Sb at the Σ9 (221)[1-10] symmetric tilt grain boundary in bcc Mo, one solute atom per 0.89 nm²; RPBE (remark: only its sign in r2SCAN was checked against measurements); Rice-Wang change in work of separation per solute atom, solute at its most stable site on either fracture surface (negative if embrittling) -2.24 eV
interfacial Co in coherently matched Rh(111)/Ru(0001), one solute atom per 0.75 nm², matched at 1:1 surface cells, rotated by 0°, Ru strained by -0.6% and -0.6%; GGA-PBEsol (remark: the same calculation in r2SCAN missed its lab check; an idealized interface, with no sites tried inside the Ru; the conductor would break within itself first); ΔW_sep per solute atom (Rice-Wang), solute on the Ru fracture surface, negative for embrittlement 0.87 eV
Cl at the (20-21)[1-210] symmetric tilt grain boundary in hcp Ru, one solute atom per 0.72 nm²; GGA-PBEsol (remark: only its sign in r2SCAN was checked against measurements); change in Griffith work of interfacial separation per solute atom (Rice-Wang, negative if embrittling), solute kept at the site where cleavage finds it -3.72 eV
In at the fcc Cu Σ7 (321)[-111] symmetric tilt GB, one solute atom per 0.96 nm²; GGA-PBEsol (remark: only its sign in r2SCAN was checked against measurements); change in Griffith work of interfacial separation per solute atom (Rice-Wang, negative if embrittling), solute kept at the site where cleavage finds it -0.39 eV
B substituting for Si at the coincidence NiSi2–TiN interface (Si-terminated NiSi2(111), N-terminated TiN(111)), one solute atom per 0.88 nm², matched at 7:12 surface cells, rotated by 10.9°, TiN strained by -2.8% and -2.8%; RPBE (remark: the same calculation in r2SCAN missed its lab check; an idealized interface, with no sites tried inside the TiN; the conductor would break within itself first; the fracture surfaces are metastable); free-surface minus interface segregation energy per solute atom (Rice-Wang, negative = embrittling), with the solute on the NiSi2 fracture surface 0.01 eV
Si at the coincidence interface of Ru(0001) with two sheets of graphene, one solute atom per 0.82 nm², matched at 13:16 surface cells, rotated by 13.9°, graphene strained by -1% and -1%; r2SCAN+rVV10 (remark: the same calculation in r2SCAN missed its lab check; an idealized interface, with no sites tried inside the graphene); ΔW_sep per solute atom (Rice-Wang), solute on the Ru fracture surface, negative for embrittlement -0.13 eV; ΔW_sep per unit area, solute staying with the Ru slab on separation -0.03 J m-2
As substituting for Si at the coincidence interface of B20 CoSi(001) with two sheets of graphene, one solute atom per 0.77 nm², matched at 4:15 surface cells, rotated by 15°, graphene strained by 0.8% and -3%; rev-vdW-DF2 (remark: the same calculation in r2SCAN missed its lab check; an idealized interface, with no sites tried inside the graphene; the interface was relaxed in a higher electronic state); free-surface minus interface segregation energy per solute atom (Rice-Wang, negative = embrittling), with the solute on the CoSi fracture surface -0.11 eV
interfacial Ge in the Ru(0001)/N-TiN(111) coincidence interface (N-terminated TiN), one solute atom per 1.01 nm², matched at 16:13 surface cells, rotated by 13.9°, TiN strained by 0.3% and 0.3%; GGA-PBEsol (remark: the same calculation in r2SCAN missed its lab check; an idealized interface, with no sites tried inside the TiN); free-surface minus interface segregation energy per solute atom (Rice-Wang, negative = embrittling), with the solute on the TiN fracture surface -1.62 eV
F at the Σ5 symmetric tilt grain boundary on the (310) plane with [001] tilt axis in fcc Au, one solute atom per 0.54 nm²; GGA-PBEsol (remark: only its sign in r2SCAN was checked against measurements); Rice-Wang change in work of separation per solute atom, solute at its most stable site on either fracture surface (negative if embrittling) -0.91 eV
Si-doped Σ19(331)[1-10] symmetric tilt GB of fcc Al, one solute atom per 0.87 nm²; RPBE (remark: only its sign in r2SCAN was checked against measurements); Rice-Wang change in work of separation per solute atom, solute at its most stable site on either fracture surface (negative if embrittling) -0.21 eV
Nb at the coincidence interface of Ru(0001) with β-Si3N4(0001), one solute atom per 1.58 nm², matched at 25:3 surface cells, rotated by 30°, Si3N4 strained by 2.6% and 2.6%; RPBE (remark: the same calculation in r2SCAN missed its lab check; an idealized interface, with no sites tried inside the Si3N4; the fracture surfaces are metastable; includes a transfer of charge that parted faces wouldn't have); free-surface minus interface segregation energy per solute atom (Rice-Wang, negative = embrittling), with the solute on the Si3N4 fracture surface 1.82 eV
Ge at the coincidence boundary between Mo (110) and 3C-SiC (111) terminated by Si, one solute atom per 0.84 nm², matched at 6:5 surface cells, rotated by 19.5°, SiC strained by 2.3% and 0.2%; r2SCAN meta-GGA (remark: this method missed its lab check; an idealized interface, with no sites tried inside the SiC); ΔW_sep per solute atom (Rice-Wang), solute on the Mo fracture surface, negative for embrittlement -1.60 eV; ΔW_sep per unit area, solute staying with the Mo slab on separation -0.30 J m-2
Sn at the coincidence interface of Cu(111) with two sheets of 2H-MoS2, one solute atom per 1.04 nm², matched at 19:12 surface cells, rotated by 6.6°, MoS2 strained by -0.2% and -0.2%; rev-vdW-DF2 (remark: the same calculation in r2SCAN missed its lab check; an idealized interface, with no sites tried inside the MoS2); ΔW_sep per solute atom (Rice-Wang), solute on the Cu fracture surface, negative for embrittlement -1.31 eV
interfacial Pd in the Cu(111)/TaN(111) coincidence cell (rocksalt TaN terminated by Ta), one solute atom per 0.72 nm², matched at 13:9 surface cells, rotated by 13.9°, TaN strained by -2.3% and -2.3%; GGA-PBEsol (remark: the same calculation in r2SCAN missed its lab check; an idealized interface, with no sites tried inside the TaN; the partner has distorted; the conductor would break within itself first); free-surface minus interface segregation energy per solute atom (Rice-Wang, negative = embrittling), with the solute on the TaN fracture surface -0.48 eV
Mn substituting for Al at the coincidence interface of Al3Sc(111) with Ti-terminated TiN(111), one solute atom per 0.87 nm², matched at 1:4 surface cells, rotated by 0°, TiN strained by -3.4% and -3.4%; RPBE (remark: the same calculation in r2SCAN missed its lab check; an idealized interface, with no sites tried inside the TiN; the conductor would break within itself first); free-surface minus interface segregation energy per solute atom (Rice-Wang, negative = embrittling), with the solute on the Al3Sc fracture surface 0.15 eV
Mn replacing Mo at the coincidence interface between tetragonal MoSi2 (110) and β-phase Si3N4 (0001), one solute atom per 0.53 nm², matched at 3:1 surface cells, rotated by 29.9°, Si3N4 strained by 3.1% and 2.8%; r2SCAN meta-GGA (remark: this method missed its lab check; an idealized interface, with no sites tried inside the Si3N4; the fracture surfaces are metastable); free-surface minus interface segregation energy per solute atom (Rice-Wang, negative = embrittling), with the solute on the MoSi2 fracture surface 0.51 eV; areal change in work of separation caused by the solute (negative if embrittling), solute on the MoSi2 fracture surface 0.15 J m-2
Zn at the coincidence interface of Rh(111) with TiN(001), one solute atom per 1.00 nm², matched at 16:11 surface cells, rotated by 4.3°, TiN strained by 2.4% and -0.8%; GGA-PBEsol (remark: the same calculation in r2SCAN missed its lab check; an idealized interface, with no sites tried inside the TiN); free-surface minus interface segregation energy per solute atom (Rice-Wang, negative = embrittling), with the solute on the TiN fracture surface 1.98 eV
Al-substituting Mn at the [001] symmetric tilt Σ5 (210) grain boundary in CsCl-type NiAl, one solute atom per 0.73 nm²; RPBE (remark: not checked against measurements); Rice-Wang change in work of separation per solute atom, solute at its most stable site on either fracture surface (negative if embrittling) 0.12 eV
Cu segregated to the coincidence interface between Ir(111) and Ti(0001), one solute atom per 1.02 nm², matched at 16:13 surface cells, rotated by 13.9°, Ti strained by 2.7% and 2.7%; GGA-PBEsol (remark: the same calculation in r2SCAN missed its lab check; an idealized interface, with no sites tried inside the Ti; the interface's composition is only metastable; a lower structure may exist; the conductor would break within itself first); ΔW_sep per solute atom (Rice-Wang), solute on the Ti fracture surface, negative for embrittlement -0.01 eV
interstitial H at the Σ5 (310)[001] symmetric tilt grain boundary in CsCl-type IrAl, one solute atom per 0.85 nm²; RPBE (remark: not checked against measurements; on the faces it's nearly two separate defects); Rice-Wang change in work of separation per solute atom, solute at its most stable site on either fracture surface (negative if embrittling) -0.93 eV
Si_Al substitutional defect at the coincidence-site interface of IrAl(110) and Ta-terminated WC-structured TaN(0001), one solute atom per 1.14 nm², matched at 9:16 surface cells, rotated by 5.9°, TaN strained by -0.4% and -4.2%; RPBE (remark: the same calculation in r2SCAN missed its lab check; an idealized interface, with no sites tried inside the TaN; the conductor would break within itself first); free-surface minus interface segregation energy per solute atom (Rice-Wang, negative = embrittling), with the solute on the TaN fracture surface 2.17 eV
interstitial C at the coincidence interface of NiAl(110) with O-terminated α-quartz SiO2(0001), one solute atom per 1.74 nm², matched at 15:8 surface cells, rotated by 30°, SiO2 strained by 2.9% and 0.8%; GGA-PBEsol (remark: the same calculation in r2SCAN missed its lab check; an idealized interface, with no sites tried inside the SiO2; the partner has distorted; the fracture surfaces are metastable; the conductor would break within itself first; the bare oxygen-rich face may have a lower form); free-surface minus interface segregation energy per solute atom (Rice-Wang, negative = embrittling), with the solute on the NiAl fracture surface -0.41 eV
Mg replacing Ni at the Σ5 (310) symmetric tilt boundary about [001] in fluorite-structured NiSi2, one solute atom per 0.92 nm²; r2SCAN meta-GGA (remark: not checked against measurements; may depend strongly on the coverage; the fracture surfaces are metastable; the cut leaves faces that lie above the crystal's plain ones); Rice-Wang change in work of separation per solute atom, solute at its most stable site on either fracture surface (negative if embrittling) -1.62 eV; ΔW_sep (solute at its lowest-energy fracture-surface site) -0.28 J m-2; fracture-surface segregation energy, lowest over the sites of both surfaces, relative to substitutional solute in bulk NiSi2 (negative = attractive) -4.67 eV
interfacial Pd in the Mo(110)/SiO2(0001) coincidence interface (crystalline SiO2, α-quartz structure, O-terminated), one solute atom per 1.19 nm², matched at 17:6 surface cells, rotated by 4.7°, SiO2 strained by -0.9% and -4.3%; r2SCAN meta-GGA (remark: this method missed its lab check; an idealized interface, with no sites tried inside the SiO2; the partner has distorted; the conductor would break within itself first; the fracture surfaces are metastable; the bare oxygen-rich face may have a lower form); ΔW_sep per solute atom (Rice-Wang), solute on the Mo fracture surface, negative for embrittlement -1.05 eV; ΔW_sep per unit area, solute staying with the Mo slab on separation -0.14 J m-2